DFT results

triclinic Be<sub>2</sub>Si<sub>2</sub>SbAs<sub>3</sub> (P1, #1)
functional: r2SCAN
net spin moment: 0.00 Bohr magnetons per atom

CsCuMo3O10 (P21/m)
functional: r2SCAN+U
V/N: 14.7 Å³ per atom

hexagonal GaTi<sub>4</sub>As (P-6m2, #187)
functional: r2SCAN
G-modulus: 78 GPa
elastic modulus (E): 195 GPa

rhombohedral BiTlS<sub>2</sub> (R-3m, #166)
functional: r2SCAN
net spin moment: 0.00 Bohr magnetons per atom

orthorhombic GaBiSe<sub>3</sub> (Ama2, #40)
functional: r2SCAN+rVV10
computed bandgap: 1.53 eV

hexagonal Re<sub>7</sub>CN<sub>2</sub> (P6<sub>3</sub>/mmc, #194), rich: N
functional: r2SCAN
surface energy of the most stable facet and termination in the N-rich limit: 1.42 J/m^2
electron work function for the energetically most favorable surface orientation and termination in the nitrogen-rich limit: 5.78 eV

trigonal CdAs<sub>2</sub>O<sub>6</sub>(2-1-12) slab (P-31m, #162)
functional: r2SCAN
specific surface energy: 1.01 J/m^2

orthorhombic Ni<sub>2</sub>Zr<sub>3</sub>Sc<sub>3</sub> (Amm2, #38)
functional: r2SCAN
remark: the magnetic order is undecided
maximum on-site magnetic moment: 0.24 Bohr magnetons
saturation magnetisation μ_0M_s: 0.00 T
modulus of the electron spin polarization P(E<sub>F</sub>): 0.00 %
FM stabilisation energy against the most favourable competing order: -3 meV per magnetic atom

orthorhombic YLaCaO<sub>4</sub>(100) slab (Pnma, #62)
functional: r2SCAN
specific surface energy: 1.33 J/m^2

trigonal Zn<sub>2</sub>Pt<sub>2</sub>LaBa<sub>2</sub>NaC<sub>12</sub> (P-3m1, #164)
functional: r2SCAN+rVV10
bulk elastic modulus: 113 GPa

BaAu2SnS4 (I222)
functional: r2SCAN
calculated density: 6.03 g/cm3
energy relative to competing phases: 19 meV/atom
cohesive energy per atom: 3.88 eV atom⁻¹
observed: BaAu2SnS4 (orthorhombic, C2221): density 6.34 g/cm³ (calculated from lattice parameters)

cubic Nb<sub>2</sub>Hf<sub>7</sub>N<sub>9</sub> (Fm-3m, #225), neutral missing N atom, N-rich
functional: PBEsol
defect formation energy: 0.81 eV

wurtzite-stannite SnHgAg<sub>2</sub>S<sub>4</sub>(010) slab
functional: r2SCAN+rVV10
specific surface energy: 0.31 J/m^2

CeUSb2 (P4/mmm)
functional: r2SCAN
calculated density: 7.88 g/cm3
energy relative to competing phases: 66 meV/atom
cohesive energy per atom: 4.64 eV atom⁻¹
electronic density of states at the Fermi level N(E<sub>F</sub>): 1.77 per eV per atom

Lu2MnMo2O12 (Pbcn), (010) surface
functional: r2SCAN
specific surface energy: 0.47 J/m^2

LiAl5Te4 (I-4)
functional: r2SCAN+rVV10
G-modulus: 20 GPa
elastic modulus (E): 50 GPa

orthorhombic Nb<sub>8</sub>Ag<sub>5</sub>O<sub>24</sub> (P222, #16)
functional: r2SCAN
formation energy: -2.21 eV atom⁻¹

orthorhombic SnInI<sub>3</sub> (Pnma, #62)
functional: r2SCAN
G-modulus: 6 GPa
elastic modulus (E): 16 GPa

trigonal Ti<sub>3</sub>Sm<sub>2</sub>O<sub>9</sub> (P-3c1, #165)
functional: r2SCAN
remark: 4f moments left out
net spin moment: 0.00 Bohr magnetons per atom

trigonal Hf<sub>9</sub>Si<sub>8</sub>N<sub>16</sub> (P31m, #157), no spin
functional: r2SCAN
V/N: 12.5 Å³ per atom

MoO3 (I-42d), (101) surface, on: anion
functional: r2SCAN+U
H adsorption energy at an anion site: -1.31 eV

tetragonal MgLa<sub>2</sub>O<sub>2</sub>Se<sub>2</sub> (P4<sub>2</sub>/nmc, #137)
functional: r2SCAN+rVV10
calculated density: 5.41 g/cm3
energy relative to competing phases: 59 meV/atom
cohesive energy per atom: 5.93 eV atom⁻¹

PdIn (C2/m)
functional: r2SCAN
V/N: 18.7 Å³ per atom

rhombohedral Re<sub>5</sub>W<sub>3</sub>Zr<sub>4</sub>(10-17) slab (R-3m, #166)
functional: PBEsol
specific surface energy: 3.15 J/m^2